DFT results

We ran ωB97M-V//r²SCAN+rVV10 on the reaction [C6H4N3]* + Hf(NMe2)4 → NMe2* + [C6H4N3]Hf(NMe2)3 (Hf(NMe2)4 = tetrakis(dimethylamido)hafnium) at a full inhibitor layer of benzotriazole (bound by benzotriazole + NH2* → C6H4N3* + NH3; 3.4 per nm²), less one molecule per cell, on amorphous Si₃N₄ film surface with NH₂ and NH site densities of 4.3 and 4.3 nm⁻², respectively (1.16 nm² cell) (remark: not checked against measurements; its edge-sharing tetrahedra may be unusually reactive; one patch of a glass that a learned potential made; the slab has a lower form) and found that its reaction energy from the separated reactants to the adsorbed products is -1.85 eV and its reaction energy between isolated reactants and isolated products is -0.80 eV.
When the reaction RuO(hfac)* → Ru(hfac)* + O* on Ru(0001) (hfac: hexafluoroacetylacetonate) is calculated with optB88-vdW//rev-vdW-DF2 (remark: this method puts whole depositions too far uphill), the ΔE_r (each adsorbed species calculated separately) is -0.27 eV.
When the elementary step CH₃C(CH₂)NC(CH₃)NC(CH₂)CH₂* + O* → CH₃C(CH)NC(CH₃)NC(CH₂)CH₂* + OH* on Cu(111) is calculated with RPBE//rev-vdW-DF2 (remark: not checked against measurements), the ΔE_r (each adsorbed species calculated separately) is -0.20 eV.
We ran HSE06-D3(BJ)//r²SCAN+rVV10 on the reaction O-H* + WCl5 → O-WCl4* + HCl at a full inhibitor layer of aniline (bound by aniline + OH* → C6H6N* + H2O; 4.5 per nm²), less one molecule per cell, on a-Al₂O₃ slab with 7.2 surface OH per nm² (1.11 nm² cell) (remark: not checked against measurements; a surface atom is drawn up, over an unknown barrier; one patch of a glass that a learned potential made; the slab has a lower form) and found that its reaction energy from the separated reactants to the adsorbed products is 0.21 eV and its reaction energy between isolated reactants and isolated products is 0.46 eV.
When the reaction MoOCl4 → MoOCl3* + Cl* on a-TiO₂ slab with 4.1 surface OH per nm² (1.46 nm² cell) is calculated with optB88-vdW//r²SCAN+rVV10 (remark: not checked against measurements; one patch of a glass that a learned potential made), the reaction energy from the separated reactants to the adsorbed products is -1.53 eV.
When the reaction Al(C2H5)(EtCp)* → Al(C2H5)* + (EtCp)* on Al/Ir-terminated IrAl(110) is calculated with rev-vdW-DF2 (remark: this method puts whole depositions too far uphill), the ΔE_r (each adsorbed species calculated separately) is -0.02 eV.
When C₂H₄(a) → 2 CH₂(a) over Mo(321) is calculated with optB88-vdW//rev-vdW-DF2 (remark: not checked against measurements), the ΔE_r (each adsorbed species calculated separately) is 0.07 eV.
When the reaction CH3C(CH3)NCCHN* → CH3C(CH2)NCCHN* + H* on Al/Co-terminated CoAl(110) is calculated with RPBE//rev-vdW-DF2 (remark: not checked against measurements), the ΔE_r (each adsorbed species calculated separately) is 0.36 eV.
When the reaction O-[C8H11O2Si]* + MoCl5 → O-MoCl4* + [C8H11O2Si]Cl at a full inhibitor layer of trimethoxy(phenyl)silane (bound by SiPh(OMe)3 + H* → SiC8H11O2* + CH4O; 2.1 per nm²) on a-SiO₂ slab with 4.1 surface OH per nm² (1.45 nm² cell) is calculated with HSE06-D3(BJ)//r²SCAN+rVV10 (remark: not checked against measurements; one patch of a glass that a learned potential made; the slab has a lower form), the reaction energy from the separated reactants to the adsorbed products is -0.54 eV and the reaction energy between isolated reactants and isolated products is 0.25 eV.
We ran optB88-vdW//r²SCAN+rVV10 on the reaction O-H* + HfCp2Cl2 → O-Hf(C5H5)2Cl* + HCl (HfCp2Cl2 = dichlorobis(cyclopentadienyl)hafnium) at a full inhibitor layer of acetylacetone (enol) (bound by Hacac + OH* → C5H7O2* + H2O; 3.3 per nm²), less one molecule per cell, on a-HfO₂ slab with 6.7 surface OH per nm² (1.19 nm² cell) (remark: not checked against measurements; a spectator ligand has slipped on or left its metal; one patch of a glass that a learned potential made) and found that its reaction energy between isolated reactants and isolated products is 2.29 eV.
We ran r²SCAN+rVV10//rev-vdW-DF2 on the reaction Ta((CH3)3CN)(N(CH3)2)3* → Ta(N(CH3)2)3* + (CH3)3CN* on Al-terminated Al3Ta(110) (remark: this method puts whole depositions too far uphill) and found that its ΔE_r (each adsorbed species calculated separately) is -0.13 eV.
We ran r²SCAN+rVV10 on the ligand transfer F* + Al(C2H5)3 → C2H5* + AlF(C2H5)2, which hands C2H5 to a top Ga atom (originally bonded to 3 F and 2 O) on fluorinated β-Ga₂O₃(010) with 11.6 F/nm² (1.37 nm² cell) (remark: not checked against measurements; the surface is metastable, as it has a lower form) and found that its ΔE (separated reactants → separated products) is -1.22 eV, its ΔE from separated reactants to adsorbed products, prior to desorption is -3.17 eV and its energy to desorb the gaseous product is 1.95 eV.